DFT results

| Compound | Symmetry | Method | Result |
|---|---|---|---|
| ordered ZnS0.5Se0.5 | I-42d | DFT-LDA | calculated band gap 1.50 eV |
| InMgRhZr | F-43m | HSE06 hybrid DFT | calculated smallest direct gap 1.607 eV; hole mass (harmonic mean over directions) 0.706 m_e |
| F6GaHgIn | P312 | r2SCAN meta-GGA | mean electron mass 0.57 m_e |
| RuSi2 | P4/mmm | MACE-MPA-0 (machine-learned potential) | shear modulus (Hill average) 94.23 GPa; Young's modulus (Hill average) 244.7 GPa; elastic constant C11 328.8 GPa; elastic constant C12 120.3 GPa; elastic constant C13 131.3 GPa; elastic constant C33 408.2 GPa |